Computed values

According to r²SCAN, a (112)-oriented surface of Ti₃Ga₄ (I4/mmm, #139) has a r2SCAN energy change on adsorption of CH₄ without dissociation of -0.21 eV. At the r²SCAN level, the (100) surface of SrCu4Sn2 (I4/mcm) shows a r2SCAN energy change on adsorption of CH₄ without dissociation of -0.20 eV. At the r²SCAN level, a (010)-oriented surface of Hf₅Sn₂ (Cmcm, #63) shows a r2SCAN energy change on adsorption of CH₄ without dissociation of -0.19 eV. According to r²SCAN, the (110) surface of Heusler Cu2HfAl (Fm-3m) has a r2SCAN energy change on adsorption of CH₄ without dissociation of -0.28 eV. At the r²SCAN level, a (100)-oriented surface of Cr3Si-type Nb₃Os shows a r2SCAN energy change on adsorption of CH₄ without dissociation of -0.19 eV. At the r²SCAN level, a (201̄)-oriented surface of Sr₃MgAu₃ (C2/m, #12) shows a r2SCAN energy change on adsorption of CH₄ without dissociation of -0.13 eV. At the r²SCAN level, a (211)-oriented surface of A15 Nb₃Sn (Pm3̄n, #223) shows a r2SCAN energy change on adsorption of CH₄ without dissociation of -0.30 eV. At the r²SCAN level, a (102̄)-oriented surface of CsTeSe₃ (P2₁/c, #14) shows a r2SCAN energy change on adsorption of CH₄ without dissociation of -0.09 eV. According to r²SCAN, a (110)-oriented surface of Ga₂TeS₂ (I4₁md, #109) has a r2SCAN energy change on adsorption of CH₄ without dissociation of -0.09 eV. According to r²SCAN, a (112)-oriented surface of Mn₂AlSi (I4/mmm, #139) has a r2SCAN energy change on adsorption of CH₄ without dissociation of -0.05 eV. At the r²SCAN level, a (001)-oriented surface of ZrFe₂Si₂ (I4/mmm, #139) shows a r2SCAN energy change on adsorption of CH₄ without dissociation of -0.20 eV. At the r²SCAN level, a (101̄0)-oriented surface of SrIn₂As₂ (P6₃/mmc, #194) shows a r2SCAN energy change on adsorption of CH₄ without dissociation of -0.15 eV. According to r²SCAN, the (10-12) surface of CaTi2N3 (P-3m1) has a r2SCAN energy change on adsorption of CH₄ without dissociation of -0.15 eV. At the r²SCAN level, a (101)-oriented surface of KGaSb₄ (Pnma, #62) shows a r2SCAN energy change on adsorption of CH₄ without dissociation of -0.15 eV. At the r²SCAN level, a (010)-oriented surface of Sr₃Zn₃Al₂ (Cmcm, #63) shows a r2SCAN energy change on adsorption of CH₄ without dissociation of -0.15 eV. According to r²SCAN, a (001)-oriented surface of Ta₆Mo₅Pt (Immm, #71) has a r2SCAN energy change on adsorption of CH₄ without dissociation of -0.05 eV.